- AuI2Cl [P21/m]: r2SCAN+rVV10 energy relative to competing phases 44 meV atom⁻¹